Simulation summary

Calculations on AlIn₃Te₈ (C2/m) (at the lattice parameters of AlIn₃Se₈) with r2SCAN+D3(BJ) yield a mean NN distance of 2.758 angstrom and an average Te-site bond length (first coordination sphere) of 2.799 angstrom.